First-principles data

- a-SiO2 with an OH site density of 4.1 sites/nm², full inhibitor layer of pyridine (bound by pyridine → pyridine*), surface cell area 1.45 nm², 2.1 molecules nm⁻²: transition-state theory on rev-vdW-DF2//r2SCAN+rVV10 (remark: r2SCAN+rVV10 missed its lab check on layers' densities and losses; one more molecule would fit; one patch of a glass that a learned potential made; the slab has a lower form; this layer may not form) log10 of the molecular desorption rate constant in s⁻¹ at 150 °C 8.8, log10 of the molecular desorption rate constant in s⁻¹ at 250 °C 10.3, log10 of the molecular desorption rate constant in s⁻¹ at 350 °C 11.3, log10 of the molecular desorption rate constant in s⁻¹ at 450 °C 12.1
- a-Al2O3 with an OH site density of 7.2 sites/nm², MoO2Cl2 adsorbed on a full inhibitor layer of ethanethiol (bound by EtSH + OH* → C2H5S* + H2O; 4.5 per nm²), 1.11 nm² surface unit cell: transition-state theory on rev-vdW-DF2//r2SCAN+rVV10 (remark: not checked against measurements; one patch of a glass that a learned potential made; the slab has a lower form; with estimated vibrations) log10 of the molecular desorption rate constant in s⁻¹ at 250 °C 11.7
- bare Ru(0001), bis(ethylcyclopentadienyl)ruthenium adsorbed on a full inhibitor layer of butanoic acid (bound by nPrCOOH → C4H7O2* + ½ H2; 6.3 per nm²), less one molecule per cell,, 1.57 nm² cell: transition-state theory on optB88-vdW//r2SCAN+rVV10 (remark: not checked against measurements; with estimated vibrations) log10 of the molecular desorption rate constant in s⁻¹ at 150 °C 11.3, log10 of the molecular desorption rate constant in s⁻¹ at 250 °C 12.6
- amorphous Si3N4 with surface densities of 4.3 NH2 and 4.3 NH per nm², tricarbonyl(trimethylenemethane)ruthenium adsorbed on a full inhibitor layer of dichlorodimethylsilane (bound by SiMe2Cl2 + H* → SiC2H6Cl* + HCl; 2.6 per nm²), less one molecule per cell,, 1.16 nm² surface unit cell: transition-state theory on rev-vdW-DF2//r2SCAN+rVV10 (remark: not checked against measurements; one patch of a glass that a learned potential made; the slab has a lower form; with estimated vibrations) log10 of the molecular desorption rate constant in s⁻¹ at 150 °C 12.7
- bare Cu(111), tetrakis(dimethylamido)hafnium adsorbed on a full inhibitor layer of pyridine (bound by pyridine → C5H4N* + ½ H2; 4.7 per nm²), 1.48 nm² cell: transition-state theory on optB88-vdW//r2SCAN+rVV10 (remark: not checked against measurements; with estimated vibrations) log10 of the molecular desorption rate constant in s⁻¹ at 150 °C 10.7, log10 of the molecular desorption rate constant in s⁻¹ at 250 °C 12.3
- bare Mo(110) slab, MoCl5 adsorbed on a full inhibitor layer of hexafluoroacetylacetone (enol) (bound by Hhfac → C5HO2F6* + ½ H2; 2.6 per nm²), 1.54 nm² surface unit cell: transition-state theory on r2SCAN+rVV10 (remark: not checked against measurements; the adsorbed precursor has a lower state, perhaps behind a barrier; with estimated vibrations) log10 of the molecular desorption rate constant in s⁻¹ at 250 °C 12.2
- Si(100)-(2×1), with one H on each dimer atom, butylphosphonic acid adsorbed, 1.18 nm² cell: transition-state theory on optB88-vdW//r2SCAN+rVV10 (remark: not checked against measurements) log10 of the molecular desorption rate constant in s⁻¹ at 150 °C 9.8, log10 of the molecular desorption rate constant in s⁻¹ at 250 °C 11.5, log10 of the molecular desorption rate constant in s⁻¹ at 350 °C 12.6
- a-MoO3 with 4.1 OH/nm² (Mo native oxide model), tricarbonyl(trimethylenemethane)ruthenium adsorbed on a full inhibitor layer of 3-hexyne (bound by hexyne + H* → C6H11*; 2.7 per nm²), 1.46 nm² surface unit cell: transition-state theory on r2SCAN+rVV10 (remark: not checked against measurements; one patch of a glass that a learned potential made; with estimated vibrations) log10 of the molecular desorption rate constant in s⁻¹ at 150 °C 12.5
- bare C54-TiSi2(001), tetrakis(dimethylamido)hafnium adsorbed on a full inhibitor layer of acetylacetone (enol) (bound by Hacac → C5H7O2* + H*; 2.6 per nm²), 1.57 nm² cell: transition-state theory on optB88-vdW//r2SCAN+rVV10 (remark: not checked against measurements; the slab has a lower form; with estimated vibrations) log10 of the molecular desorption rate constant in s⁻¹ at 150 °C 10.0, log10 of the molecular desorption rate constant in s⁻¹ at 250 °C 11.8, log10 of the molecular desorption rate constant in s⁻¹ at 350 °C 12.9
- bare TiN(100) slab, tetrakis(dimethylamido)hafnium adsorbed on a full inhibitor layer of acetylacetone (enol) (bound by Hacac → C5H7O2* + ½ H2; 3.4 per nm²), 1.78 nm² surface unit cell: transition-state theory on r2SCAN+rVV10 (remark: not checked against measurements; its electronic state is in doubt; with estimated vibrations) log10 of the molecular desorption rate constant in s⁻¹ at 150 °C 12.0
- bare W(110) slab, HfI4 adsorbed on a full inhibitor layer of bis(dimethylamino)dimethylsilane (bound by SiMe2(NMe2)2 → SiC4H12N* + C2H6N*; 1.3 per nm²), 1.48 nm² surface unit cell: transition-state theory on optB88-vdW//r2SCAN+rVV10 (remark: not checked against measurements; it binds more strongly between the inhibitors; with estimated vibrations) log10 of the molecular desorption rate constant in s⁻¹ at 150 °C 10.9, log10 of the molecular desorption rate constant in s⁻¹ at 250 °C 12.2
- a-HfO2 with an OH site density of 6.7 sites/nm², tetrakis(ethylmethylamido)hafnium adsorbed on a full inhibitor layer of acetic acid (bound by AcOH + OH* → C2H3O2* + H2O; 6.7 per nm²), less one molecule per cell,, 1.19 nm² surface unit cell: transition-state theory on ωB97M-V//r2SCAN+rVV10 (remark: not checked against measurements; crowded by its periodic images; one patch of a glass that a learned potential made; with estimated vibrations) log10 of the molecular desorption rate constant in s⁻¹ at 150 °C 10.9